First-principles data

When S on O's site in HfZrO4 in Pc (polar orthorhombic phase, Hf and Zr in alternate (001) planes, charge -1, at a 3-fold site of O, C1 symmetry) is calculated with RPBE at r²SCAN's lattice, the mean S–Zr distance (defect S to 2 Zr neighbours) is 2.388 Å.